{"compound": "distrontium divanadate", "space_group": "C2/m, No. 12", "system": "Mo_V defect", "method": "r2SCAN with HSE06 band edges", "emission width at 300 K (hole capture at charge 0) [eV]": 0.63}